Formula	Space group	Method	Density [g/cm³]	Energy above competing phases [meV/atom]	Cohesive energy [eV/atom]
KNaCaBr4	Imma	r2SCAN+rVV10	2.86	74	3.47